DFT results

| formula | symmetry | expt. | theory | result |
|---|---|---|---|---|
| type-B CoSi₂/Si interface with 1/3 ML As in plane 2 and a doping concentration of 1.95 × 10²⁰ cm⁻³ | - | - | Our DFT code (PBE) | electron barrier Φ_e 0.0802 eV; work of separation 2.66 J/m^2; penetration of E_F into the bands of the slab 0.00 eV; log10 of the p-type specific contact resistivity -8.20 Ω cm² |
| Cr₂BrCl₄F | P1 | - | r²SCAN+rVV10 | E_f -1.72 eV per atom |
| GaCl | C2/m | - | r²SCAN+rVV10 | atomic volume 26.6 Å³ per atom |
| Pd₅Ba (11-21) surface | P6/mmm | - | PBE | surface energy 1.08 J/m^2 |
| InPt₂Sc | Fm-3m | - | r²SCAN | ρ 13.01 g/cc; decomposition energy (negative if stable) 12 meV per atom; E_coh per atom 5.46 eV per atom; density of states at the Fermi energy 0.43 per eV per atom |
| ordered Ta₀.₅Nb₀.₅C | R-3m | - | r²SCAN | net magnetic moment μ 0.00 μB/atom |
| MoB₂P₄ | R3m | - | r²SCAN | ρ 4.21 g/cc; decomposition energy (negative if stable) 41 meV per atom; E_coh per atom 4.98 eV per atom |
| Al₃Pt₂Th | P6/mmm | - | r²SCAN | E_f -1.08 eV per atom |
| SrHI | P4/nmm | - | vdW-DF-cx | E_f -1.26 eV per atom |
| SnHf₂C MAX phase | - | density 11.8 g/cm³ | r²SCAN | ρ 11.69 g/cc; decomposition energy (negative if stable) -24 meV per atom; E_coh per atom 6.73 eV per atom; density of states at the Fermi energy 0.37 per eV per atom |
| Cs₄S₇ | P1 | - | HSE06 | computed smallest direct gap 2.84 eV |
| Zn-doped InP (9×10¹⁴ cm⁻³) under +0.53% strain | - | - | VASP (r²SCAN) | impurity binding energy 38.8 meV; square root of the mean-square radius 2.61 nm; T_freeze-out 72.2 K |
| BiLiOCl₂ | P4/nmm | - | r²SCAN+rVV10 | computed E_gap 3.11 eV |
| Zn₄BaO₅ | Cmmm | - | HSE06 | computed smallest direct gap 3.20 eV |
| ZrS₂ | P6₃mc | ZrS2 (α, P-3m1): formation enthalpy -577.39 kJ/mol (298 K) | r²SCAN+D4 | E_f -1.80 eV per atom |
| Th3Ga4 | P-4m2 | - | PBE | atomic volume 24.4 Å³ per atom |